When Fe₃Pd₃Mn₂ (Pmmm) (biaxially strained by +1.6% in the (001) plane) is calculated with DFT (PBEsol) (remark: not the ground state), the electronic DOS in a window of about ±0.2 eV centered on the Fermi energy is 1.077 states/eV per atom, the spin polarization ratio near the Fermi energy is -55.19 %, the largest atomic spin magnetic moment is 3.509 Bohr magnetons, the total energy per atom referenced to zero strain is 4.111 meV per atom and the mean in-plane stress σ∥ (positive = tensile) is 2.825 GPa.
We ran DFT (PBEsol) on Pd₂Co₃Ni₂ (R3m) and found that its electronic DOS in a window of about ±0.2 eV centered on the Fermi energy is 1.193 states/eV per atom, its spin polarization ratio near the Fermi energy is -71.98 % and its largest atomic spin magnetic moment is 1.840 Bohr magnetons.
When Sc₄CoCu₂Ga (R3̄m) (biaxially strained by -1.2% in the (101̄0) plane) is calculated with SG4, the electronic DOS in a window of about ±0.2 eV centered on the Fermi energy is 0.638 states/eV per atom.
When Fe₂PtAu₃Ir₂ (Pmmm) (biaxially strained by +1.6% in the (010) plane) is calculated with v2-sregTM, the electronic DOS in a window of about ±0.2 eV centered on the Fermi energy is 0.846 states/eV per atom, the spin polarization ratio near the Fermi energy is -45.72 % and the largest atomic spin magnetic moment is 3.231 Bohr magnetons.
When HfMoSi₂C₄ (P3m1) is calculated with HISS, the electronic DOS in a window of about ±0.2 eV centered on the Fermi energy is 0.136 states/eV per atom.
We ran DFT (PBEsol) on PtCu₂ (C2/m) (P = 16 GPa) and found that its electronic DOS in a window of about ±0.2 eV centered on the Fermi energy is 0.424 states/eV per atom.
We ran SCAN+rVV10 on Pd₃In (Pm3̄m) (biaxially strained by +3.6% in the (110) plane) and found that its electronic DOS in a window of about ±0.2 eV centered on the Fermi energy is 0.745 states/eV per atom, its average Fermi velocity is 3.815 10⁵ m/s, its total energy per atom referenced to zero strain is 27.63 meV per atom and its mean in-plane stress σ∥ (positive = tensile) is 7.882 GPa.
When MgPd₅Ag₂ (I4/mmm) is calculated with DFT (PBEsol), the electronic DOS in a window of about ±0.2 eV centered on the Fermi energy is 0.790 states/eV per atom, the GH is 51.53 GPa, the modulus of elasticity (Hill average) is 139.2 GPa, the elastic stiffness coefficient c11 is 191.5 GPa, the elastic stiffness coefficient c12 is 139.5 GPa and the elastic stiffness coefficient c13 is 134.8 GPa.